Calculated properties

Crystal	Symmetry	Case	Method	Remark	net reaction energy per atom removed [eV]
HfF$_4$(100)	-	reaction Hf* + 4 F* + 4 Ga(NMe2)3(g) → Hf vacancy + Hf(NMe2)4(g) + 4 GaF(NMe2)2(g) at a top Hf atom (originally bonded to 6 F), cell area 1.52 nm²	RPBE//r²SCAN+rVV10	r2SCAN+rVV10 missed its lab check on which materials etch	2.37
fluorinated wurtzite ZnO(10-10), with 11.9 F per nm²	-	reaction Zn* + 2 F* + 2 CH3COOH(g) → Zn vacancy + Zn(CH3COO)2(g) + 2 HF(g) at a top Zn atom (originally bonded to 4 F and 1 O), 1.34 nm² cell	rev-vdW-DF2//r²SCAN+rVV10	r2SCAN+rVV10 missed its lab check on which materials etch; the surface is metastable, as it has a lower form	1.83
fluorinated α-Al$_2$O$_3$(0001) with 10.2 F/nm²	-	reaction Al* + 3 F* + CO(g) → Al vacancy + AlF3(CO)(g) at a top Al atom (originally bonded to 3 F and 3 O), 1.37 nm² supercell with the surface rebuilt	RPBE//r²SCAN+rVV10	not checked against measurements; the starting site has a lower form; the surface has many rebuilt forms, and lower ones may exist	2.34
(01$\bar{1}$2) surface of α-AlF$_3$ at its pentacoordinate site	-	reaction Al* + 3 F* + 3 HBr(g) → Al vacancy + AlBr3(g) + 3 HF(g) at a top Al atom (originally bonded to 5 F), cell area 1.92 nm²	rev-vdW-DF2//r²SCAN+rVV10	r2SCAN+rVV10 missed its lab check on which materials etch	5.49
InF$_3$(01$\bar{1}$2)	-	reaction In* + 3 F* + 2 Hacac(g) → In vacancy + InF(acac)2(g) + 2 HF(g) at a top In atom (originally bonded to 6 F), cell area 1.17 nm²	ωB97M-V//r²SCAN+rVV10	r2SCAN+rVV10 missed its lab check on which materials etch	3.47
bulk solid phase of HfF$_4$	C2/c	etch reaction HfF4(s) + PEt3(g) → HfF4(PEt3)(g)	rev-vdW-DF2//r²SCAN+rVV10	only r2SCAN+rVV10 has a lab check's verdict	1.07
bulk solid phase of GaF$_3$	R-3c	etch reaction GaF3(s) + 3 HCl(g) → GaCl3(g) + 3 HF(g)	HSE06-D3(BJ)//r²SCAN+rVV10	only r2SCAN+rVV10 has a lab check's verdict	1.19
chlorine-terminated m-HfO$_2$($\bar{1}$11) with a Cl surface density of 9.2 nm⁻²	-	reaction Hf* + 4 Cl* + 2 H(Me2amd)(g) → Hf vacancy + HfCl2(Me2amd)2(g) + 2 HCl(g) (Me2amd = N,N'-dimethylacetamidinate) at a top Hf atom (originally bonded to 4 O and 3 Cl), cell area 1.31 nm²	RPBE//r²SCAN+rVV10	r2SCAN+rVV10 missed its lab check on which materials etch; includes the strain of a crowded layer; may include a rearrangement of the surface	-1.73
In$_2$O$_3$(111) (bixbyite, Ia-3, fluorinated surface, 3.4 F/nm²)	-	reaction In* + 3 F* + 3 C2H6(g) → In vacancy + In(C2H5)3(g) + 3 HF(g) at a top In atom (originally bonded to 3 O and 3 F), cell area 1.78 nm²	RPBE//r²SCAN+rVV10	r2SCAN+rVV10 missed its lab check on which materials etch	6.82
bulk solid phase of YF$_3$	Pnma	etch reaction YF3(s) + NH3(g) → YF3(NH3)(g)	r²SCAN+rVV10	-	3.45
amorphous ZrF$_4$ (a-ZrF$_4$)	-	reaction Zr* + 4 F* + 3 CH4(g) → Zr vacancy + ZrF(CH3)3(g) + 3 HF(g) at a top Zr atom (originally bonded to 6 F), cell area 1.39 nm²	rev-vdW-DF2//r²SCAN+rVV10	r2SCAN+rVV10 missed its lab check on which materials etch; one site of one small amorphous model	9.68